DFT results

Task: estimate the HSE06 ΔSCF on r2SCAN+rVV10 geometries result for a Cl atom (bonded to Ge; accepting an H bond from O; one of 3 alike) of intact adsorbed GeCl4 on amorphous HfO₂ bearing 6.7 OH groups per square nanometer (0.84 nm⁻² coverage) (remark: its lab check passed, but had no case like this; one small patch, and a learned potential made the glass; at best metastable, as a reacted form is lower).
Answer: binding energy Eb of the chlorine 2p3/2 level with respect to the vacuum level of the surface without adsorbates (calibrated to one measured line) 203.03 eV

Task: estimate the r2SCAN ΔSCF on r2SCAN+rVV10 geometries result for a Cl atom (bonded to Al, and to Si of the surface) of intact adsorbed AlCl3 on pristine Si₀.₅Ge₀.₅(100) with buckled dimers in a p(2×2) arrangement (0.82 nm⁻² coverage) (remark: its lab check passed, but had no case like this; one random arrangement of the alloy).
Answer: binding energy Eb of the chlorine 2p3/2 level with respect to the vacuum level of the surface without adsorbates (calibrated to one measured line) 204.64 eV

Q: What does r2SCAN ΔSCF on r2SCAN+rVV10 geometries give for a Cl atom (in Cl3Si; bonded to Si, and to Ti of the surface; one of 2 alike) of the adsorbed product of the step SiCl3* → SiCl2* + Cl* (earlier: Si2Cl6 dissociates at its bond to SiCl3; SiCl3 = trichlorosilyl) on TiN(100) (clean surface) (0.86 nm⁻² coverage) (remark: its lab check passed, but had no case like this; the program warned about the relaxation's electronic state; the product may have lower forms)?
A: The BE(Cl 2p3/2) relative to the Fermi edge with single-line experimental calibration is 199.81 eV.

Q: What does r2SCAN ΔSCF on r2SCAN+rVV10 geometries give for a Cl atom (bonded to 3 Ir of the surface) of the adsorbed product of the step MoCl5 → MoCl4* + Cl* on bare Ir(111) (coverage 0.98 per nm²) (remark: its lab check passed, but had no case like this; the product may have lower forms)?
A: The BE(Cl 2p3/2) relative to the Fermi edge with single-line experimental calibration is 198.66 eV.

Q: What does HSE06 ΔSCF on r2SCAN+rVV10 geometries give for a Cl atom (bonded to 2 Al; accepting an H bond from O) of intact adsorbed Al2Cl6 on hydroxylated α-Al₂O₃(0001) (15.3 bridging OH/nm²) (0.73 nm⁻² coverage) (remark: its lab check passed, but had no case like this; partly dissociated, with a bond stretched by over 18%)?
A: The binding energy Eb of the chlorine 2p3/2 level with respect to the vacuum level of the surface without adsorbates (calibrated to one measured line) is 203.12 eV.

Q: What does r2SCAN ΔSCF on r2SCAN+rVV10 geometries give for a Cl atom (bonded to Al; accepting an H bond from O) of intact adsorbed AlMe2Cl on α-quartz SiO₂(10-10) bearing 7.6 vicinal Si-OH per nm² (0.76 nm⁻² coverage) (remark: its lab check passed, but had no case like this)?
A: The binding energy Eb of the chlorine 2p3/2 level with respect to the vacuum level of the surface without adsorbates (calibrated to one measured line) is 204.40 eV.

Q: What does PBEsol ΔSCF on r2SCAN+rVV10 geometries give for a Cl atom (in ClF2; bonded to 2 F, and to O of the surface) of reacted ClF3 (split into ClF2 (on O and Zn) and F (on Zn)) on bare (10-10) facet of hexagonal wurtzite ZnO (0.75 nm⁻² coverage) (remark: its lab check passed, but had no case like this; other products may be lower; less sure, as electrons probably drifted into a level that the hole pulls down; functionals disagree widely)?
A: The binding energy Eb of the chlorine 2p3/2 level with respect to the vacuum level of the surface without adsorbates (calibrated to one measured line) is 208.20 eV.

Q: What does HSE06 ΔSCF on r2SCAN+rVV10 geometries give for a Cl atom (bonded to 2 Ga of the surface) of reacted SiH2Cl2 (split into SiH2 (on O) and 2 × Cl (on Ga)) on bare β-Ga2O3(010) (coverage 0.73 per nm²) (remark: its lab check passed, but had no case like this; the surface is metastable, as it has a lower form; other products may be lower)?
A: The binding energy Eb of the chlorine 2p3/2 level with respect to the vacuum level of the surface without adsorbates (calibrated to one measured line) is 205.57 eV.

Q: What does HSE06 ΔSCF on r2SCAN+rVV10 geometries give for a Cl atom (in Cl4Si2; bonded to Si, and to Si of the surface; Cl-Si 2.22 Å, Cl-surface Si 2.33 Å) of reacted Si2Cl6 (split into Cl4Si2 (on N and Si) and 2 × Cl (on Si)) on bare (0001) face of beta-Si₃N₄ (0.67 nm⁻² coverage) (remark: its lab check passed, but had no case like this; the surface is metastable, as it has a lower form; other products may be lower)?
A: The binding energy Eb of the chlorine 2p3/2 level with respect to the vacuum level of the surface without adsorbates (calibrated to one measured line) is 206.04 eV.

Task: estimate the r2SCAN ΔSCF on r2SCAN+rVV10 geometries result for a Cl atom (in BCl2; bonded to B; one of 2 alike) of reacted BCl3 (split into BCl2 (on Si) and Cl (on Si)) on clean Si(111)-(2×2) adatom–rest-atom surface (0.65 nm⁻² coverage) (remark: its lab check passed, but had no case like this; the real surface's full reconstruction is left out; other products may be lower; less sure, as electrons probably drifted into a level that the hole pulls down).
Answer: binding energy Eb of the chlorine 2p3/2 level with respect to the vacuum level of the surface without adsorbates (calibrated to one measured line) 204.63 eV

Q: What does r2SCAN ΔSCF on r2SCAN+rVV10 geometries give for a Cl atom (bonded to Ta) of intact adsorbed TaCl5 on GaN(10-10) (clean surface) (1.01 nm⁻² coverage) (remark: its lab check passed, but had no case like this; partly dissociated, with a bond stretched by over 18%)?
A: The binding energy Eb of the chlorine 2p3/2 level with respect to the vacuum level of the surface without adsorbates (calibrated to one measured line) is 203.29 eV.

Q: What does r2SCAN ΔSCF on r2SCAN+rVV10 geometries give for a Cl atom (bonded to Si, and to Ti of the surface) of intact adsorbed SiH2Cl2 on hydroxylated (001) face of anatase-phase TiO₂ bearing 4.7 terminal OH groups per square nanometer (0.78 nm⁻² coverage) (remark: its lab check passed, but had no case like this; the real surface's full reconstruction is left out; partly dissociated, with a bond stretched by over 18%)?
A: The binding energy Eb of the chlorine 2p3/2 level with respect to the vacuum level of the surface without adsorbates (calibrated to one measured line) is 204.16 eV.